(001)-oriented ordered Rb0.5Li0.5Br surface in Immm, No. 71, film thickness 7.7 Å / r2SCAN / EA: 1.8 eV